{"compound": "HgPbS2", "space_group": "P-4m2, No. 115", "method": "r2SCAN", "highest phonon frequency at q = 0 for the cell used in the calculation [1/cm]": 261.4}